BiCdHf (P4/nmm, no. 129); r2SCAN; formation energy per atom -0.2 eV atom⁻¹